First-principles data

We ran PET-OMat-S (machine-learned potential) on CuBiTe2 (R3m) and found that its elastic constant C11 is 40.60 GPa, its elastic constant C12 is 29.97 GPa, its elastic constant C13 is 29.13 GPa, its elastic constant C33 is 61.64 GPa and its elastic constant C44 is -8.30 GPa.
We ran DFT-PBE on wurtzite aluminium antimonide (at the lattice parameters of GaSb) (remark: doubtful) and found that its elastic constant C11 is 92.82 GPa, its elastic constant C12 is 34.00 GPa, its isotropic Poisson ratio (VRH) is 0.263 and its polycrystalline longitudinal elastic wave velocity vl is 4.637 km/s. As measured, unstrained AlSb (F-43m) has a longitudinal speed of sound of 4.91 km/s. As measured, unstrained AlSb (zincblende, F-43m) has a Poisson's ratio of 0.33.
When Li₂AgSb (lithium silver antimonide) (Fm-3m, cubic) is calculated with DFT-PBEsol (remark: doubtful: differences from other cells or methods may come from unequal k-meshes, smearings or other settings), the elastic constant C11 is 42.66 GPa, the elastic constant C12 is 53.13 GPa and the elastic constant C44 is 46.74 GPa.
When CuZrN2 (R-3m) is calculated with MACE-MPA-0 (machine-learned potential), the elastic constant C11 is 285.6 GPa, the elastic constant C12 is 198.6 GPa, the elastic constant C13 is 97.45 GPa, the elastic constant C33 is 214.1 GPa and the elastic constant C44 is -46.68 GPa.
When Sc5AlN6 (P3m1) (on the lattice of Ga5AlN6) is calculated with PET-OMAD-S (machine-learned potential), the elastic constant C11 is 332.5 GPa, the elastic constant C12 is 292.4 GPa, the elastic constant C13 is 286.3 GPa, the elastic constant C33 is 226.4 GPa and the elastic constant C44 is 40.62 GPa.
When the Au-Co-Sn compound Au₂CoSn (Fm-3m, cubic) is calculated with MACE-MPA-0 (machine-learned potential), the elastic constant C11 is 96.59 GPa, the elastic constant C12 is 113.4 GPa and the elastic constant C44 is 17.28 GPa.
We ran PET-MAD-S 1.6 (machine-learned potential) on RbGaCuAs2 (P-4m2) and found that its elastic constant C11 is 54.62 GPa, its elastic constant C12 is 17.15 GPa, its elastic constant C13 is 22.73 GPa, its elastic constant C33 is 79.30 GPa and its elastic constant C44 is -203.0 GPa.
When Cs₂AuF₄ (cesium gold fluoride) (I4/mmm, tetragonal) is calculated with PET-MAD-S 1.6 (machine-learned potential), the elastic constant C11 is 33.58 GPa, the elastic constant C12 is 34.38 GPa, the elastic constant C13 is 19.50 GPa, the elastic constant C33 is 68.33 GPa and the elastic constant C44 is 6.61 GPa.